Computed values

* otherwise H-passivated Ge(001)-2×1 surface, reaction SiH2Br2(g) → SiH2Br* + Br* (dissociative adsorption) at the two atoms of one dimer (bare Ge and bare Ge), 2.56 nm² surface cell: transition-state theory on r2SCAN+rVV10 (remark: this method missed its lab check on barriers; a barrierless path may exist) log rate (base 10, s⁻¹ per free site) with the gas at 1 Torr as the initial state, at 300 °C 2.6, log rate (base 10, s⁻¹ per free site) with the gas at 1 Torr as the initial state, at 400 °C 2.3, log rate (base 10, s⁻¹ per free site) with the gas at 1 Torr as the initial state, at 500 °C 2.1, lg(k/s⁻¹), adsorbed state → TS, at 300 °C 10.5, lg(k/s⁻¹), adsorbed state → TS, at 400 °C 10.6, lg(k/s⁻¹), adsorbed state → TS, at 500 °C 10.8
* α-cristobalite SiO$_{2}$(101) slab terminated by 4.9 single Si–OH groups per nm² of surface, etch step (*NH)SiF2(CH3) + H2O(g) → *NH2 + SiF2(CH3)(OH)(g) (H2O breaking the last Si-N back bond), 1.63 nm² surface cell: transition-state theory on rev-vdW-DF2//r2SCAN+rVV10 (remark: r2SCAN+rVV10 missed its lab check on barriers) log10 of the rate of passage through the TS in s⁻¹ per free site from the gas-phase reactant at 1 Torr and 25 °C -6.2, log10 of the rate of passage through the TS in s⁻¹ per free site from the gas-phase reactant at 1 Torr and 250 °C -2.7, log10 of the rate of passage through the TS in s⁻¹ per free site from the gas-phase reactant at 1 Torr and 600 °C -0.7, log₁₀[k(25 °C)/s⁻¹] for reaction from the adsorbed complex -4.8, log₁₀[k(250 °C)/s⁻¹] for reaction from the adsorbed complex 2.7, log₁₀[k(600 °C)/s⁻¹] for reaction from the adsorbed complex 6.7